{"compound": "β-Si3N4(0001) surface with 6.0 NH2 groups and 6.0 NH groups per nm²", "system": "etch step (*N)2(*NH)Si(SH) + HF(g) + H2O(g) → (*N)2SiF(SH) + *NH2 + H2O(g) (HF breaking the Si-N back bond (to *NH), with H2O as the proton's relay), 1.50 nm² cell", "method": "r2SCAN+rVV10", "remark": "not checked against measurements; the path runs on past a lower adduct", "E_rxn (non-interacting products minus non-interacting reactants) [eV]": 1.31, "E(adsorbed products) − E(separated reactants) [eV]": 0.68, "desorption energy of the gas-phase product [eV]": 0.62}
{"compound": "adsorbed CHNH2 → adsorbed CHNH + adsorbed H on η2-CuAl(001) with Al/Cu termination, lattice axes labelled so that b < c < a", "method": "RPBE//rev-vdW-DF2", "remark": "not checked against measurements", "reaction energy E_rxn, non-interacting separate adsorbates [eV]": -0.21}
{"compound": "hydroxylated monoclinic HfO2(-111), with 2.3 terminal OH and 2.3 bridging OH per nm²", "system": "reaction O-H* + WF6 → O-WF5* + HF (first ligand exchange), 1.31 nm² cell", "method": "r2SCAN+rVV10", "remark": "not checked against measurements; a surface atom is also pulled from its site; other bonds change too", "reaction energy with both reactants and products at infinite separation [eV]": -2.16}
{"compound": "adsorbed C2H2 → adsorbed CHC + adsorbed H on θ-CuAl2(101) with Al/Cu termination", "method": "rev-vdW-DF2", "remark": "not checked against measurements", "reaction energy E_rxn, non-interacting separate adsorbates [eV]": 0.69}
{"compound": "CHCHCCHCHCHC* fragmentation step giving CCHCHCHC* + C2H2* on an Pt(111) slab", "method": "RPBE//rev-vdW-DF2", "remark": "not checked against measurements", "reaction energy E_rxn, non-interacting separate adsorbates [eV]": -0.35}
{"compound": "clean GaN(11-20)", "system": "reaction Mg(C5H5)2(g) → MgC5H5* + C5H5* (dissociative adsorption; MgC5H5 goes to the Ga atom and C5H5 to the N atom) at two top atoms that face each other across a trough (bare Ga and bare N), 1.14 nm² cell", "method": "ωB97M-V//r2SCAN+rVV10", "remark": "not checked against measurements; one fragment hasn't reached its own site", "E_rxn (product vs. separated reactants) [eV]": -0.78}
{"compound": "reaction HfH(cyclo[CCHCHCHCH])Cp(NH)Cl* → Hf(cyclo[CCHCHCHCH])Cp(NH)Cl* + H* on Hf/N-terminated HfN(100)", "method": "RPBE//rev-vdW-DF2", "remark": "this method puts whole depositions too far uphill", "reaction energy E_rxn, non-interacting separate adsorbates [eV]": 0.53}
{"compound": "SiH3(ads) → SiH2(ads) + H(ads) over Si-precovered (14.4 per nm²) Ru/Si-terminated RuSi(110) of the CsCl type", "system": "0.97 nm² cell", "method": "RPBE//rev-vdW-DF2", "remark": "not checked against measurements; the surface itself rearranges", "reaction energy E_rxn, non-interacting separate adsorbates [eV]": 0.13}
{"compound": "the reaction HCOOH* → CHOH* + O* on Ru(0001) precovered with 1.3 hfac per nm²", "system": "1.59 nm² cell, hfac: hexafluoroacetylacetonate", "method": "RPBE//rev-vdW-DF2", "remark": "not checked against measurements; an adsorbed state may be short-lived", "reaction energy E_rxn, non-interacting separate adsorbates [eV]": -0.20}
{"compound": "reaction Ni(EtCp)* + H* → Ni* + EtCpH* on Al-terminated Ni2Al3(10-11)", "system": "EtCpH: 1-ethylcyclopentadiene", "method": "optB88-vdW//rev-vdW-DF2", "remark": "this method puts whole depositions too far uphill", "reaction energy E_rxn, non-interacting separate adsorbates [eV]": 0.93}
{"compound": "non-crystalline SiBCN with 8 atom % H (represented by Si28B24N54C8H10)", "system": "reaction B-C + HBr → B-Br + H-C of one molecule with one B-C bond, mean over 3 typical bonds", "method": "r2SCAN on r2SCAN+rVV10 geometries", "remark": "the same calculation in r2SCAN+rVV10 missed its lab check on reaction energies; the glass is a bond-switching model; this glass's gap and easiest reactions may be those of defects; many such bonds gave no path", "product-state energy with the free molecule plus empty glass as the zero of energy (negative = more stable) [eV]": 0.92}
{"compound": "reaction Ru(Me-amd)(CO)2* → Ru(Me-amd)(CO)* + CO* on Al/Ru-terminated RuAl(110)", "system": "Me-amd: N,N'-dimethylacetamidinate", "method": "optB88-vdW//rev-vdW-DF2", "remark": "this method puts whole depositions too far uphill", "reaction energy E_rxn, non-interacting separate adsorbates [eV]": -0.08}
{"compound": "elementary step Al(CH3)2Cl2* + TiCl3* → Ti(CH3)Cl3* + Al(CH3)Cl2* on Al-terminated Al3Ti(110)", "method": "rev-vdW-DF2", "remark": "this method puts whole depositions too far uphill", "reaction energy E_rxn, non-interacting separate adsorbates [eV]": -0.71}
{"compound": "Rh(211) surface step H2O(a) → OH(a) + H(a) (1.7 MeCp/nm² preadsorbed)", "system": "1.78 nm² cell", "method": "rev-vdW-DF2", "remark": "not checked against measurements; the layer rearranges into a lower form than its reference; the layer has a lower arrangement that the search missed", "reaction energy E_rxn, non-interacting separate adsorbates [eV]": -0.70}
{"compound": "SiH3Cl* → SiH3* + Cl* on Br-precovered, Si-terminated NbSi2(10-12) (6.5 Br/nm²)", "system": "1.53 nm² cell", "method": "optB88-vdW//rev-vdW-DF2", "remark": "not checked against measurements; the surface itself rearranges", "reaction energy E_rxn, non-interacting separate adsorbates [eV]": 0.23}
{"compound": "Si0.5Ge0.5(100)(2×1) with one F per dimer atom", "system": "etch step F(g) → F (on its neighbour Si), with none of the surface's bonds parted (the first reaction of F• near the Ge-Si back bond of (*Ge)(*Si)GeF2; once the site has reacted with 1 F2), near the site: one Si atom starts bonded to Si at 2.34, Si at 2.36, Si at 2.38, Ge at 2.40 Å, 1.22 nm² cell", "method": "r2SCAN+rVV10", "remark": "not checked against measurements; its electronic state is in doubt; one random arrangement of the alloy", "product energy with respect to the separated reactants [eV]": -3.10}